formula  symmetry  theory  result
rhombohedral RhIrPt2  R3m, no. 160  r²SCAN  density of electronic states at εF 1.44 per eV per atom
rhombohedral Mg4Ag2Ga  R-3m, no. 166  r²SCAN  elastic shear modulus 19.0 GPa; E-modulus 51.0 GPa; lateral contraction ratio ν 0.34; mass per unit volume 4.53 g/cm3; inverse volume compressibility 53.0 GPa; universal anisotropy index A^U 2.5
SrPt3In3  P63/m  r²SCAN  imaginary part of the interband dielectric function at 3 eV 8.8; imaginary part of the interband dielectric function at 5 eV 5.2
monoclinic Ag3Bi8S13  C2/m, no. 12  r2SCAN+rVV10  silver 4d density of states at the Fermi energy per eV per silver atom 0.010; bismuth 6s density of states at the Fermi energy per eV per bismuth atom 0.005; bismuth 6p density of states at the Fermi energy per eV per bismuth atom 0.27; sulfur 3p density of states at the Fermi energy per eV per sulfur atom 0.045
rhombohedral Ta2V3Si  R-3m, no. 166  r²SCAN  abs(CQ) for V 1.99 MHz; highest nuclear quadrupole resonance frequency of vanadium 0.427 MHz; EFG Vzz (Si) -3.94 ×10²¹ V/m²; ηQ(Si) 0.00
monoclinic Cu(BF4)F  C2/c, no. 15  r²SCAN  elastic constant C11 31.0 GPa; elastic constant C12 15.9 GPa; elastic constant C13 18.7 GPa; elastic constant C22 29.8 GPa; elastic constant C23 9.1 GPa; elastic constant C33 83.5 GPa
tetragonal Cs2NbBr2Cl4  I4/mmm, no. 139  HSE06  largest sphere-integrated Nb moment magnitude 0.64 Bohr magnetons
hexagonal Sc3MgC  P63/mmc, no. 194  r²SCAN  Drude plasma energy ħΩ_p 1.98 eV; root-mean-square Fermi velocity 2.85 ×10⁵ m/s; ρλ 38.1 ×10⁻¹⁶ Ω m²; lowest plasma frequency ωp 1.57 eV; maximum Drude plasma frequency 2.60 eV; ρ × λ (best axis) 21.9 ×10⁻¹⁶ Ω m²
monoclinic InVTe2O8  P21/c, no. 14  r2SCAN with spin–orbit coupling  valence-band spin splitting 0.00 meV; VB spin-splitting coefficient α 0.00 eV Å; conduction band spin-splitting energy 0.00 meV; conduction band spin splitting parameter αc 0.00 eV Å
NiPt  P2/m  r²SCAN  density of electronic states at εF 0.58 per eV per atom
triclinic K2ScHBr6  P-1, no. 2  r2SCAN+rVV10  mean atoms-in-molecules (AIM) charge on K 0.86 e; mean atoms-in-molecules (AIM) charge on Sc 1.92 e; mean atoms-in-molecules (AIM) charge on H 0.26 e; mean atoms-in-molecules (AIM) charge on Br -0.65 e
BaPt2GaSi  P4/nmm  r²SCAN  reflectivity for light of wavelength 450 nm 52 %; reflectivity for light of wavelength 550 nm 57 %; reflectivity for light of wavelength 633 nm 55 %; reflectivity for light of wavelength 650 nm 56 %